CuRhZn₂ in P4mm by r2SCAN+SOC → average DOS within approximately ±0.2 eV of the Fermi level 0.390 states/eV per atom
VIr in P21/m by DFT (LDA) (remark: doubtful) → average DOS within approximately ±0.2 eV of the Fermi level 1.326 states/eV per atom, mean Fermi speed 2.873 10⁵ m/s
AuBiPb in F4̄3m, in the unit cell of AuSnBi by DFT-r2SCAN → average DOS within approximately ±0.2 eV of the Fermi level 0.350 states/eV per atom, mean Fermi speed 8.451 10⁵ m/s
L12 AlPt₃, -0.75% uniaxial strain parallel to [111] by DFT-PBEsol → average DOS within approximately ±0.2 eV of the Fermi level 0.651 states/eV per atom, mean Fermi speed 3.878 10⁵ m/s, energy difference ΔE with respect to the unstrained lattice 0.859 meV per atom, longitudinal stress in uniaxial tension (+) or compression (−) -2.553 GPa
Nb₃Rh in Fm3̄m by MS0 → average DOS within approximately ±0.2 eV of the Fermi level 0.573 states/eV per atom, mean Fermi speed 3.850 10⁵ m/s
ordered Ba₀.₅Ca₀.₅ZnGe in P3̄m1 by vdW-DF3-opt2 → average DOS within approximately ±0.2 eV of the Fermi level 0.209 states/eV per atom
AuCuPt₂ in P4/mmm, in the unit cell of Ni₂AuCu by TPSS → average DOS within approximately ±0.2 eV of the Fermi level 0.716 states/eV per atom, mean Fermi speed 5.097 10⁵ m/s
AgPt₄Sr in F4̄3m by DFT-PBEsol → average DOS within approximately ±0.2 eV of the Fermi level 0.591 states/eV per atom, GH 65.06 GPa, modulus of elasticity (Hill average) 172.2 GPa, second-order elastic constant C11 231.9 GPa, second-order elastic constant C12 127.3 GPa, second-order elastic constant C44 75.29 GPa
Ni3C in R-3c, +2% biaxial strain in the (10-10) plane by DFT-r2SCAN → average DOS within approximately ±0.2 eV of the Fermi level 0.628 states/eV per atom, energy difference ΔE with respect to the unstrained lattice 6.048 meV per atom, mean in-plane normal stress in the tension-positive convention 5.100 GPa
AgCu₃Ru₂ in Amm2, external pressure of 3 GPa by BEEF-vdW → average DOS within approximately ±0.2 eV of the Fermi level 1.235 states/eV per atom
Ga₂TaTi₄V in I4/mmm, in the unit cell of TaVMn₄Ga₂ by DFT-PBEsol → average DOS within approximately ±0.2 eV of the Fermi level 1.151 states/eV per atom
Hf2TaSe3Te3 in P3m1, -3% biaxial strain in the (0001) plane by rVV10 → average DOS within approximately ±0.2 eV of the Fermi level 0.461 states/eV per atom, energy difference ΔE with respect to the unstrained lattice 17.27 meV per atom, mean in-plane normal stress in the tension-positive convention -3.491 GPa